First-principles data

- LaYNi4Ga2 [P-6m2, hexagonal], neutral lanthanum antisite on the nickel site (next to 3 Ga, 1 La, 3 Ni and 3 Y), 32-atom cell: HSEsol electronic density of states near the Fermi level (within about 0.4 eV) 0.512 states/eV per atom
- Cs2TaBrI5 [I4mm], S substituting for Br, 1 in 4: DFT-LDA electronic density of states near the Fermi level (within about 0.4 eV) 0.647 states/eV per atom
- Zr4NiCu [P4/mcc, tetragonal]: DFT (PBEsol) electronic density of states near the Fermi level (within about 0.4 eV) 1.158 states/eV per atom
- BaMg2AgSi [I4mm], neutral Si-on-Mg antisite, 25-atom cell: hybrid DFT (HSE06) electronic density of states near the Fermi level (within about 0.4 eV) 0.352 states/eV per atom
- Ir3NiSi2 [P-4m2, tetragonal], neutral iridium antisite on the silicon site, 24-atom cell: DFT-LDA electronic density of states near the Fermi level (within about 0.4 eV) 0.673 states/eV per atom
- Sc6PtS2 [P-62m, hexagonal]: DFT-LDA electronic density of states near the Fermi level (within about 0.4 eV) 1.055 states/eV per atom
- Sc5Ni2Sn [Fmmm, orthorhombic], nickel-site palladium, 1 in 8: BLYP electronic density of states near the Fermi level (within about 0.4 eV) 1.163 states/eV per atom
- ZrTaCo4 [F-43m, cubic]: DFT (PBEsol) (remark: doubtful: the average over energy may be far from the value at the Fermi level itself, and can even change the other way) electronic density of states near the Fermi level (within about 0.4 eV) 1.334 states/eV per atom
- Ti2Sn [P63/mmc], Sb substituting for Sn, 6.25% Sb: hybrid DFT (HSE06) electronic density of states near the Fermi level (within about 0.4 eV) 0.545 states/eV per atom
- RuI3 [P63/mcm]: HSE06+D3(BJ) (remark: doubtful: the cell's symmetry or starting geometry may have kept it from a lower structure) electronic density of states near the Fermi level (within about 0.4 eV) 0.484 states/eV per atom
- BaCaFe2O6 [P4/mmm], Cd substituting for Ca, 1 in 4: MS0 electronic density of states near the Fermi level (within about 0.4 eV) 0.208 states/eV per atom, degree of spin polarisation around EF -15.03 %, net spin magnetisation per cell 29.43 Bohr magnetons, max. atomic spin moment ms 3.186 Bohr magnetons
- NbPtSi [Pnma, orthorhombic], platinum-site iridium, 1 in 8: DFT (r2SCAN) electronic density of states near the Fermi level (within about 0.4 eV) 0.502 states/eV per atom